First-principles data

formula & system & theory & remark & IP_ad (cation rearranges during geometry optimization) [eV] \\
\hline
gaseous Nb(vinyl)F3 & name: trifluoro(vinyl)niobium & ωB97M-V//ωB97X-D3(BJ) & not checked against measurements & 7.45 \\